Computed values

crystal, space group, functional, result
PdPt5Zn6, No. 10, r²SCAN, elastic constant (C11) 295 GPa; elastic constant (C12) 140 GPa; elastic constant (C13) 131 GPa; elastic constant (C22) 316 GPa; elastic constant (C23) 131 GPa; elastic constant (C33) 309 GPa
BaEr2S4, No. 62, r²SCAN, elastic constant (C44) 43.0 GPa; elastic constant (C55) 31.7 GPa; elastic constant (C66) 36.5 GPa